DFT results

We ran r2SCAN on bct indium (remark: not checked against measurements) and found that its In s-state weight in the summed PDOS at EF is 30 %, its percentage In p character of the projected density of states at the Fermi level is 68 % and its In d-orbital share of the PDOS at EF is 2 %.

We ran RPBE//rev-vdW-DF2 on N(CH3)2 adsorbed on the Al/Co-terminated CoAl(110) surface (remark: the same calculation in rev-vdW-DF2 missed its lab check) and found that its formation energy (gas-phase references: CH4, NH3, H2) is 2.47 eV.

When the isolated neutral Be–Ge diatomic system (ΔE = E_pair − ΣE_atom, lowest electronic state identified) is calculated with scalar-relativistic r2SCAN (remark: not checked against measurements), the E_int at R = 0.8 Å is 61.69 eV, the E_int at R = 0.9 Å is 40.26 eV, the E_int at R = 1 Å is 27.18 eV, the E_int at R = 1.1 Å is 18.64 eV, the E_int at R = 1.2 Å is 12.51 eV and the E_int at R = 1.3 Å is 8.177 eV.

We ran r2SCAN on a Zn atom (with a share of the trapped electrons; neighbours O at 2.00, 2.00 and 2.04 Å; nearest metal Zn at 2.56 Å; 1.87 Å from the defect) at an O vacancy (charge 0; the missing O was bonded to 4 Zn; nearest metals Zn at 1.7 Å, Zn at 1.9 Å, Zn at 2.1 Å, Zn at 2.8 Å and Zn at 2.9 Å) in amorphous In-Zn oxide (In:Zn = 1:5) (remark: such values missed their lab check; a learned potential made the glass; it may ionize in a larger cell) and found that its ⁶⁷Zn quadrupole coupling constant (C_Q) is 17.2 MHz and its quadrupolar asymmetry is 0.27.